| compound | system | theory | remark | result |
|---|---|---|---|---|
| Sn_Ga-H complex near the a-HfO2/a-InGaZnO4 interface | distance from interface 2 into the amorphous InGaZnO4: 2.4 Å | HISS | one site in one model; not checked against measurements | energy required to remove the H atom to a free atom, with the Fermi level at the VBM of amorphous InGaZnO4 5.92 eV; binding energy of H relative to a free H atom (positive if bound), Fermi level at midgap of amorphous InGaZnO4 4.15 eV; energy required to remove the H atom to a free atom, with the Fermi level at the CBM of amorphous InGaZnO4 2.37 eV |
| B on Si's site with added H near the interface of pseudomorphic Si0.75Ge0.25 on Si(001) | Si side of interface 1, d = 7.5 Å | DFT-HSE06 | one site in one model; the passivant doesn't stay bonded at the defect; not checked against measurements | energy gain on capture of a free H atom (positive if bound) without change of the charge state -1 0.33 eV |
| interfacial N dangling bond backed by three Ga, with H added, in Si3N4/GaN(1-100) | depth in GaN = 1.1 Å, relative to interface 2 | HISS | one site in one model; a lower structure may be missing; not checked against measurements | energy gain on capture of a free H atom (positive if bound) without change of the charge state 0 4.74 eV; energy cost of removing the bound H as a free atom with the Fermi energy at the valence band edge Ev of GaN 4.74 eV; H removal energy referenced to the free atom at EF = (Ec + Ev)/2 of GaN (positive if bound) 4.74 eV; H binding energy relative to the gas-phase atom (positive when bound, electron chemical potential at the GaN CBM) 2.72 eV |
| N_O-H complex near the a-Al2O3/a-InGaZn4O7 interface | distance from interface 1 into the amorphous InGaZn4O7: 6.4 Å | DFT-HSE06 | one site in one model; includes a wider rearrangement of the stack; not checked against measurements | energy gain on capture of a free H atom (positive if bound) without change of the charge state +4 3.65 eV; energy gain on capture of a free H atom (positive if bound) without change of the charge state +3 3.97 eV |
| substitutional C on the O site plus added H near the a-SiO2/a-InGaZnO4 heterointerface (interface model 2) | distance from interface 1 into the amorphous SiO2: 1.7 Å | HISS | one site in one model; includes a wider rearrangement of the stack; an unsure charge correction; the passivant doesn't stay bonded at the defect; not checked against measurements | energy gain on capture of a free H atom (positive if bound) without change of the charge state +4 2.98 eV; energy gain on capture of a free H atom (positive if bound) without change of the charge state +3 2.64 eV |
| Ga vacancy with added H near the interface of amorphous SiO2 on β-Ga2O3(-201) | 2.5 Å inside β-phase Ga2O3 from interface #1 | DFT-r2SCAN | one site in one model; not checked against measurements | energy gain on capture of a free H atom (positive if bound) without change of the charge state -1 4.29 eV; energy gain on capture of a free H atom (positive if bound) without change of the charge state -2 5.12 eV; binding energy (positive if bound) relative to a free H atom (Fermi level at mid-gap of β-Ga2O3) 4.82 eV; binding energy (positive if bound) relative to a free H atom (Fermi level at the CBM of β-Ga2O3) 3.79 eV |
| P occupying a lattice site of Si with additional H near the interface between a film of HfO2 and its Si(001) substrate | depth 3.1 Å in the Si, upper (001) face against HfO2, interface 1 | DFT-HSE06 | one site in one model; its depth differs with its charge; not checked against measurements | energy gain on capture of a free H atom (positive if bound) without change of the charge state +1 0.97 eV; energy gain on capture of a free H atom (positive if bound) without change of the charge state 0 2.03 eV; dissociation energy to release a free H atom with the Fermi level at the VBM of Si (positive if bound) 3.31 eV; BE relative to gas-phase atomic H (EF = (EC + EV)/2 of Si, positive = favorable binding) 2.75 eV; binding energy relative to an isolated H atom with the Fermi level at the Si conduction band minimum (positive = bound) 2.18 eV |
| N_O-H complex near the a-Al2O3/a-In3GaZn2O8 interface | distance from interface 1 into the amorphous In3GaZn2O8: 0.1 Å | DFT-r2SCAN | one site in one model; includes a wider rearrangement of the stack; its depth differs with its charge; the passivant doesn't stay bonded at the defect; not checked against measurements | energy gain on capture of a free H atom (positive if bound) without change of the charge state +5 3.94 eV; energy required to remove the H atom to a free atom, with the Fermi level at the VBM of amorphous In3GaZn2O8 3.94 eV |
| N_O-H complex near the a-HfO2/a-InGa3Zn2O8 interface | distance from interface 1 into the amorphous InGa3Zn2O8: 0.6 Å | DFT-r2SCAN | one site in one model; includes a wider rearrangement of the stack; the passivant doesn't stay bonded at the defect; not checked against measurements | energy gain on capture of a free H atom (positive if bound) without change of the charge state +4 3.91 eV; energy gain on capture of a free H atom (positive if bound) without change of the charge state +3 3.32 eV; energy gain on capture of a free H atom (positive if bound) without change of the charge state +2 3.01 eV; energy gain on capture of a free H atom (positive if bound) without change of the charge state +1 3.01 eV |
| P on Ge's site with added H near the interface of pseudomorphic Si0.5Ge0.5 on Si(001) | 3.5 Å into the Si0.5Ge0.5 from interface 1 | DFT-r2SCAN | one site in one model; not checked against measurements | energy gain on capture of a free H atom (positive if bound) without change of the charge state +1 0.77 eV |
| N on O's site with added H near the interface of amorphous HfO2 on amorphous InGaZn4O7 | 2.7 Å into the amorphous InGaZn4O7 from interface 1 | HISS | one site in one model; includes a wider rearrangement of the stack; an unsure charge correction; its depth differs with its charge; the passivant doesn't stay bonded at the defect; not checked against measurements | energy gain on capture of a free H atom (positive if bound) without change of the charge state +5 4.76 eV; energy gain on capture of a free H atom (positive if bound) without change of the charge state +4 3.91 eV; energy gain on capture of a free H atom (positive if bound) without change of the charge state +3 1.89 eV |
| (V_O + H) complex near the interface of a Hf0.5Zr0.5O2/SiO2 stack on a Si(001) substrate | 0.1 Å into amorphous Hf0.5Zr0.5O2 from interface 2, the first SiO2/Hf0.5Zr0.5O2 interface | DFT-HSE06 | one site in one model; the defect moves or rebonds away from this site; includes a wider rearrangement of the stack; a lower structure may be missing; not checked against measurements | binding energy relative to an isolated H atom with the Fermi level at the Si conduction band minimum (positive = bound) 2.06 eV |